{"formula": "TaW2", "sg": "Fmmm, No. 69", "case": "(113) facet", "xc": "r²SCAN", "specific surface energy [J/m^2]": 3.3}
{"formula": "Y3InTe2", "sg": "Immm, No. 71", "case": "(103) facet", "xc": "r2SCAN+rVV10", "specific surface energy [J/m^2]": 0.8}
{"formula": "Hf4NbN5", "sg": "R3m, No. 160", "case": "(01-15) facet", "xc": "r²SCAN", "specific surface energy [J/m^2]": 2.0}
{"formula": "TaVC2", "sg": "R-3m, No. 166", "case": "(10-14) facet", "xc": "r²SCAN", "specific surface energy [J/m^2]": 1.5}
{"formula": "ZnGaSnSb3", "sg": "Imm2, No. 44", "case": "(001) facet", "xc": "r2SCAN+rVV10", "specific surface energy [J/m^2]": 0.6}
{"formula": "cubic aluminum phosphide", "case": "(110) facet", "xc": "r²SCAN", "specific surface energy [J/m^2]": 1.0}
{"formula": "ScNbB3", "sg": "Cmcm, No. 63", "case": "(131) facet", "xc": "r²SCAN", "specific surface energy [J/m^2]": 2.7}
{"formula": "CuZn3InS5", "sg": "Cm, No. 8", "case": "(312) facet", "xc": "r²SCAN", "specific surface energy [J/m^2]": 0.5}
{"formula": "Sc2AgS", "sg": "Cmcm, No. 63", "case": "(131) facet", "xc": "r²SCAN", "specific surface energy [J/m^2]": 1.1}
{"formula": "Ba2ZnWO6", "sg": "Fm-3m", "case": "(111) surface", "xc": "r²SCAN", "specific surface energy [J/m^2]": 1.0}
{"formula": "Sr3Mg8Cr(PO4)8", "sg": "P-1, No. 2", "case": "(110) facet", "xc": "r²SCAN", "specific surface energy [J/m^2]": 0.7}
{"formula": "SrSc17B36", "sg": "R-3m, No. 166", "case": "(10-14) facet", "xc": "r²SCAN", "specific surface energy [J/m^2]": 2.8}
{"formula": "YRu3Si2", "sg": "P6/mmm, No. 191", "case": "(10-10) facet", "xc": "r²SCAN", "specific surface energy [J/m^2]": 2.1}
{"formula": "Sr2ErMoO6", "sg": "P21/c", "case": "(10-1) surface", "xc": "r²SCAN", "remark": "perhaps lowered by a distortion", "specific surface energy [J/m^2]": 1.2}
{"formula": "Au2TiAl", "sg": "Fm-3m", "case": "(111) surface", "xc": "r2SCAN+rVV10", "specific surface energy [J/m^2]": 1.5}
{"formula": "Hf24SnSi15", "sg": "Imm2, No. 44", "case": "(010) facet", "xc": "r²SCAN", "specific surface energy [J/m^2]": 2.4}